Simulation summary

According to TASK on r²SCAN geometries, germanium-doped AlSb (F-43m) with a dopant concentration of 2.7×10²⁰ atoms/cm³ (1.56% of the aluminum replaced) (periodically arranged neutral impurities, cell dimensions from r2SCAN+rVV10 for the undoped crystal, no spin-orbit interaction) (remark: not checked against measurements; one dopant per cell can't show mixed charge states) has a free carriers per dopant in the host bands of 0.00. At the LAK on r²SCAN+rVV10 geometries level, 2H-MoS2 (P63/mmc) with F on 2.08% of the S sites (7.7×10²⁰ cm⁻³) (bulk layered crystal, periodic array of neutral dopants, at the undoped r2SCAN+rVV10 lattice, site symmetry m, no spin-orbit coupling) (remark: not checked against measurements; another form is close in energy, and other methods may prefer it; one dopant per cell can't show mixed charge states) shows a free carriers per dopant in the host bands of 0.00. According to TASK on r²SCAN geometries, Si3Ge (P-4m2) doped with nitrogen to 3.8×10²⁰ cm⁻³ (1.04% of the silicon sites) (ordered alloy, periodic neutral dopants, site beside 4 Si, r2SCAN lattice of the undoped material, site symmetry m, SOC not included) (remark: not checked against measurements; another form is close in energy, and other methods may prefer it; one dopant per cell can't show mixed charge states) has a free carriers per dopant in the host bands of 0.00. According to r2SCAN meta-GGA, MgZnO2 (Pmc21) with 6.25% of the Zn sites occupied by W (1.3×10²¹ cm⁻³) (ordered alloy, periodic array of neutral dopants, at the undoped r2SCAN lattice, site symmetry 1, no spin-orbit coupling) (remark: not checked against measurements; another form is close in energy, and other methods may prefer it; one dopant per cell can't show mixed charge states) has a free carriers per dopant in the host bands of 0.00. According to LAK on r²SCAN geometries, orthorhombic MgZnO2 (Pmc2₁) doped with Sn at 3.12% of the Mg sites, i.e. 6.6×10²⁰ Sn per cm³ (ordered alloy supercell, periodic charge-neutral doping, pristine r2SCAN lattice constants, SOC not included) (remark: not checked against measurements; one dopant per cell can't show mixed charge states) has a free carriers per dopant in the host bands of 0.00. According to LAK on r²SCAN geometries, SiC (polytype 4H, P63mc) with 7.6×10²⁰ cm⁻³ of S impurities at 1.56% occupancy of the C sublattice (neutral periodic dopants at a hexagonal site (4 Si neighbours), undoped r2SCAN lattice, m site symmetry, no spin-orbit) (remark: not checked against measurements; another form is close in energy, and other methods may prefer it; one dopant per cell can't show mixed charge states) has a free carriers per dopant in the host bands of 0.00. At the LAK on r²SCAN geometries level, arsenic-doped InP (F-43m) with a dopant concentration of 6.1×10²⁰ atoms/cm³ (3.12% of the phosphorus replaced) (periodically arranged neutral impurities, cell dimensions from r2SCAN+rVV10 for the undoped crystal, no spin-orbit interaction) (remark: not checked against measurements) shows a free carriers per dopant in the host bands of 0.00. At the LAK on r²SCAN geometries level, Zn2SnO4 (P4122) doped with 3.1×10^21 cm^-3 Ge on Zn sites (12.5% substitution) (periodic supercell, dopant charge state q = 0, site next to 4 O, undoped r2SCAN cell parameters, site point group 2, SOC not included) (remark: not checked against measurements; another form is close in energy, and other methods may prefer it; one dopant per cell can't show mixed charge states) shows a free carriers per dopant in the host bands of 0.00. At the r2SCAN meta-GGA level, P-doped GaN (P63mc, 6.25% of N sites substituted, 2.7×10²¹ cm⁻³) (non-SOC calculation, ordered array of neutral impurities, host at its undoped r2SCAN lattice constants) (remark: not checked against measurements) shows a free carriers per dopant in the host bands of 0.00. At the r2SCAN meta-GGA level, phosphorus-doped GaAs (F-43m) with a dopant concentration of 6.9×10²⁰ atoms/cm³ (3.12% of the arsenic replaced) (non-SOC calculation, ordered array of neutral impurities, host at its undoped r2SCAN lattice constants) (remark: not checked against measurements) shows a free carriers per dopant in the host bands of 0.00. According to LAK on r²SCAN geometries, InGaZnO4 (R3m) with Ge on 25% of the Zn sites (3.1×10²¹ cm⁻³) (crystal with Ga and Zn in separate layers, periodic array of neutral dopants, at the undoped r2SCAN lattice, site symmetry m, no spin-orbit coupling) (remark: not checked against measurements; the host is distorted throughout the cell; one dopant per cell can't show mixed charge states) has a free carriers per dopant in the host bands of 0.00. At the r2SCAN meta-GGA level, AlN (space group P63mc) with 1.39% Te occupancy of the N sites (6.7×10²⁰ Te atoms per cm³) (neutral dopants repeated periodically, r2SCAN lattice constants of the undoped host, site symmetry m (Cs), SOC neglected) (remark: not checked against measurements; one dopant per cell can't show mixed charge states) shows a free carriers per dopant in the host bands of 0.00. At the TASK on r²SCAN geometries level, InP (F-43m) with B on 6.25% of the In sites (1.2×10²¹ cm⁻³) (periodic array of neutral dopants, at the undoped r2SCAN+rVV10 lattice, no spin-orbit coupling) (remark: not checked against measurements) shows a free carriers per dopant in the host bands of 0.00. At the TASK on r²SCAN geometries level, yttrium-doped GaAs (F-43m) with a dopant concentration of 6.9×10²⁰ atoms/cm³ (3.12% of the gallium replaced) (non-SOC calculation, ordered array of neutral impurities, host at its undoped r2SCAN lattice constants) (remark: not checked against measurements) shows a free carriers per dopant in the host bands of 0.00. At the r2SCAN meta-GGA level, MgZnO2 (Pmc21) with 12.5% of the Zn sites occupied by Nb (2.6×10²¹ cm⁻³) (ordered alloy host, neutral periodic dopants, undoped r2SCAN lattice kept, Wyckoff site symmetry m, no SOC) (remark: not checked against measurements; the host is distorted throughout the cell; another form is close in energy, and other methods may prefer it; one dopant per cell can't show mixed charge states) shows a free carriers per dopant in the host bands of 0.00. According to r²SCAN on r²SCAN+rVV10 geometries, 2H-phase WS2 (P63/mmc) with 4.17% Os-for-W substitution (dopant concentration 7.7×10²⁰ cm⁻³) (bulk, neutral dopants in a periodic supercell, pristine r2SCAN+rVV10 lattice constants, C2v site symmetry, SOC neglected) (remark: not checked against measurements; one dopant per cell can't show mixed charge states) has a free carriers per dopant in the host bands of 0.00.